Simulation summary

With r2SCAN+rVV10, we obtain for a cadmium atom occupying a sodium lattice site (Cd_Na) in Rb2NaAsF6 (Fm-3m) (1 of 4 replaced) (remark: doubtful) a total spin magnetic moment of the cell of 0.407 Bohr magnetons and a maximum local spin moment of 0.064 Bohr magnetons.

Calculations on a cadmium atom occupying an iridium lattice site (Cd_Ir) in Ca4IrO6 (R-3c) (1 of 4 replaced) with PBEsol+SOC yield a total spin magnetic moment of the cell of 0.950 Bohr magnetons, a maximum local spin moment of 0.221 Bohr magnetons and a largest orbital moment magnitude on any atom of 0.179 Bohr magnetons.

Calculations on a mercury atom occupying a gallium lattice site (Hg_Ga) (site 3 of 4) in Ga4Al3N5P2 (Cm) (1 of 8 replaced) with PBEsol (remark: doubtful) yield a total spin magnetic moment of the cell of 0.375 Bohr magnetons and a maximum local spin moment of 0.056 Bohr magnetons.

Calculations on Cr substituting for Mo in WMoS2Te2 (R3m) (1 in 4) with PBEsol (remark: doubtful) yield a total spin magnetic moment of the cell of 0.222 Bohr magnetons and a maximum local spin moment of 0.944 Bohr magnetons.